formula	space group	case	functional	remark	result	expt.
rhenium oxide trichloride (ReOCl₃)	P4₂/mnm, no. 136	-	r²SCAN+rVV10	-	net spin moment 0.00 μB/atom	-
sodium lead lutetium fluoride NaPbLuF₆	P3, no. 143	-	PBE0	-	theoretical minimum vertical gap between the valence and conduction bands 6.95 eV; bandgap calculated with spin–orbit coupling (SOC) 6.51 eV; crystallographic density D_x 7.18 g/cm^3; decomposition energy (negative if stable) 22 meV/atom	-
RbBrCl2	P4/mmm	-	r2SCAN	-	crystallographic density D_x 2.67 g/cm^3; decomposition energy (negative if stable) 26 meV/atom; E_coh 2.36 eV atom⁻¹	-
lithium scandium indium chloride LiScIn₂Cl₆	Fm3̄m, no. 225	-	r²SCAN+rVV10	-	volume per atom 24.4 Å³ per atom	-
sodium gadolinium oxide Na₅GdO₄	Pmmn, no. 59	-	r2SCAN	the magnetic order is undecided	maximum atomic magnetic moment μ_max 6.79 Bohr magnetons; μ_0M 0.50 T; energy by which FM order is favored over the best competing order 0.0 meV per magnetic atom	-
cesium vanadium oxide Cs₂VO₃	Cmcm, no. 63	-	r²SCAN+U	-	volume per atom 22.7 Å³ per atom	-
europium tantalate (EuTaO₄)	I4₁/a, no. 88	-	r2SCAN	-	decomposition energy (negative if stable) 15 meV/atom	-
nickel phosphide Ni₄P	P4̄2₁c, no. 114	-	PBE	-	ΔE_f -0.30 eV atom⁻¹	-
SrTi2O2F4	I4/mmm	double counting: following, kelvin: 600	PBEsol+DMFT at 600 K	-	percentage of magnetic-ion-derived states at the poorer edge of the DMFT gap E_g, reported as 0 if E_g is zero or set by a wide band 0.0 %	-
Pd-Bi compound PdBi	C2/m, no. 12	-	r2SCAN	-	crystallographic density D_x 11.70 g/cm^3; decomposition energy (negative if stable) 67 meV/atom; E_coh 3.42 eV atom⁻¹; DOS(E_F) 0.47 per eV per atom	PdBi (sobolevskite, P63/mmc): density 11.88 g/cm³ (X-ray density)
potassium nickel telluride KNiTe₃	P6₃/mmc, no. 194	-	r²SCAN+rVV10	-	ΔE_f -0.39 eV atom⁻¹	-
Au-In compound AuIn₂	R3̄m, no. 166	-	PBE	-	theoretical E_gap 0.00 eV	AuIn2 (Fm-3m): band gap 0 eV (a metal, no gap)
perchlorobenzene (C₆Cl₆)	P1̄, no. 2	-	r²SCAN+rVV10	-	E_latt 104.6 kJ mol⁻¹	-
Al₂Fe₃Si₃O₁₂	Ia3̄d, no. 230	-	r²SCAN+U	-	crystallographic density D_x 4.31 g/cm^3; decomposition energy (negative if stable) -2 meV/atom	density 4.25 g/cm³ (almandite (garnet), specific gravity of mineral)
body-centered cubic columbium	-	-	PBE	-	ΔE_f 0.00 eV atom⁻¹	-
Ti3NbH6	R-3m	-	PBE	-	crystallographic density D_x 4.69 g/cm^3; decomposition energy (negative if stable) 80 meV/atom; E_coh 4.01 eV atom⁻¹; DOS(E_F) 0.81 per eV per atom	-
sodium lithium chloride NaLiCl₂	P4̄n2, no. 118	-	r²SCAN+rVV10	-	crystallographic density D_x 2.06 g/cm^3; E_coh 3.40 eV atom⁻¹	-
CdPtB₂O₆	R3̄, no. 148	-	HSE06	-	theoretical minimum vertical gap between the valence and conduction bands 4.14 eV	-
Ni3Bi2S2	C2/m	-	r2SCAN	-	crystallographic density D_x 8.49 g/cm^3; decomposition energy (negative if stable) -10 meV/atom; E_coh 3.81 eV atom⁻¹; DOS(E_F) 0.29 per eV per atom	Ni3Bi2S2 (parkerite, Pmc21): density 8.4 g/cm³
molybdenum rhenium nitride MoReN	P6₃mc, no. 186	-	r2SCAN	-	crystallographic density D_x 14.08 g/cm^3; E_coh 6.27 eV atom⁻¹; DOS(E_F) 0.27 per eV per atom	-
NaGeP	P213	-	r2SCAN	-	ΔE_f -0.20 eV atom⁻¹	-
potassium copper sulfide KCu₄S₃	P4/mmm, no. 123	-	PBE	-	volume per atom 17.8 Å³ per atom	-
cesium iron oxide CsFe₂O₄	P6̄2c, no. 190	-	r2SCAN	-	ΔE_f -1.62 eV atom⁻¹	-
Cd₂CN₂F₂	P2/m, no. 10	-	r2SCAN	-	theoretical E_gap 2.34 eV	-